First-principles data

Crystal; Symmetry; Theory; DOS within ~0.2 eV of EF [states/eV per atom]
Hf2RhHg3; P4mm; OFR2; 0.535
Mg4Au3Pb; R-3m; BLYP; 0.340